We ran r2SCAN on Hf segregated at the Σ7 (21-30)[0001] symmetric tilt grain boundary in hcp Ru (replacing Ru at the most compressed boundary site, coverage of one solute atom per 0.61 nm²) (remark: this method missed its lab check) and found that its segregation energy from a substitutional site in bulk Ru (negative if bound) is -0.27 eV.